First-principles data

r²SCAN predicts that a Zn atom (bonded to 5 O; 3.96 Å from the defect) at an O vacancy (charge +2; the missing O was bonded to 1 In, 2 Ga and 1 Zn; nearest metals Ga at 2.1 Å, Ga at 2.2 Å, In at 2.5 Å, Zn at 2.8 Å and Ga at 3.7 Å) in low-density amorphous structure of InGaZnO4 at 5.53 grams per cubic centimetre (remark: not checked against measurements; a learned potential made the glass; without the cell's charged background, about 0.2 eV higher per unit of positive charge; with the core hole its sign may differ) has an initial-state zinc 1s core-electron binding energy minus its mean value in the film without defects of 0.30 eV and a Zn 1s BE shift (initial state only, same atom, defective minus pristine) of 0.24 eV.